DFT-r2SCAN predicts that substitutional Cl on the O site complexed with substitutional Ge on the Zr site in monoclinic ZrO2 (charge -1, on the O site with 3 Zr at 2.05 to 2.16 Å, atom: Zr with 6 O at 2.07 to 2.22 Å and 1 Cl at 2.40 Å, 2.4 Å from the defect) has a Bader charge of Zr (ground state) of 2.58 e and a change in the Bader charge of Zr (from the perfect crystal) of -0.09 e.